DFT results

r²SCAN gives hexagonal ZrMnAs in P-62m a volume dependence of the magnetic moment, ∂ln m/∂ln V of 0.92 and a B of 127 GPa.